- transition structure for Ir(NH2)2Cl3 formation from IrCl3 and N2H4 by gas-phase oxidative addition, via the spin-triplet route: ωB97X-D3(BJ) d(N–N) of the breaking bond 1.86 Å, Mayer BO (N-N, breaking) 0.59, transition-state Ir-N separation for the shorter forming bond 2.01 Å, Mayer BO of the shorter forming Ir-N bond 0.72, longer forming Ir-N bond length 2.02 Å, Ir–N Mayer BO, longer forming bond 0.71